First-principles data

gaseous RuHBr2 by ωB97M(2)//PBE0-D3(BJ) => quartet-to-broken-symmetry-doublet energy difference 58.1 kJ mol⁻¹